Mo(CO)₆ adsorbed on the Mo(321) surface
functional: rev-vdW-DF2
remark: some starts fell apart, so it may be short-lived
ΔE_ZPE,ads: -0.15 eV
net atoms-in-molecules (AIM) charge of the adsorbate: -3.88 e
adsorbate-induced work function change, one adsorbate per 1.67 nm²: 0.47 eV
highest-frequency harmonic mode of the adsorbate: 2020 1/cm

CH3NHCHCH2 adsorbed on Ru(0001)
functional: rev-vdW-DF2
ΔE_ZPE,ads: 0.01 eV
net atoms-in-molecules (AIM) charge of the adsorbate: -0.22 e
adsorbate-induced work function change, one adsorbate per 1.02 nm²: -1.20 eV
highest-frequency harmonic mode of the adsorbate: 3289 1/cm